DFT results

1. clean Ru(0001), ordered monolayer of the sulfonic acid C8H18O3S (R-SO3H → RSO3* + ½ H2, R = octyl), 3.17 molecules per nm², 1 per cell: optB88-vdW on rev-vdW-DF2 geometries (remark: not checked against measurements) reaction energy per molecule (from the uncoated surface and the gas, negative if favourable) -2.56 eV
2. ferroelectric LiNbO₃, Mg in an interstitial position: hybrid DFT (HSE06) (remark: a lower state may be missing; the guest may have taken a host atom's site; this method missed its lab check on levels) zero phonon line (hole capture at charge +1) 4.60 eV, relaxation energy (hole capture at charge +1) 0.81 eV, mean phonon energy (hole capture at charge +1) 84 meV, lower bound on the Huang Rhys factor (hole capture at charge +1) 9.6, classical barrier to nonradiative capture (hole capture at charge +1) 4.42 eV, emission peak if radiative (hole capture at charge +1) 3.79 eV
3. NaPd3O4 [Pm-3n], r2SCAN structure: r²SCAN + SOC + Boltzmann transport with a constant relaxation time (remark: the same calculation in r2SCAN missed its lab check on Hall coefficients for a constant mean free path) ordinary weak-field Hall coefficient at 295 K (negative if electron-like) 1.91 ×10⁻¹⁰ m³/C
4. OH-terminated α-Al₂O₃(0001) with a bridging-OH coverage of 15.3 per nm², reaction O-H* + HfBr4 → O-HfBr3* + HBr (first ligand exchange), 1.37 nm² cell: HSE06-D3(BJ)//r²SCAN+rVV10 (remark: not checked against measurements) adsorption energy before reaction (negative if bound) -3.15 eV, reaction energy (from the separated reactants to the separated products) -1.96 eV, reaction energy (from the separated reactants to the separated products, at the best site found) -2.26 eV, reaction energy (from the separated reactants to the adsorbed products, before desorption) -2.49 eV, desorption energy of the gaseous product 0.53 eV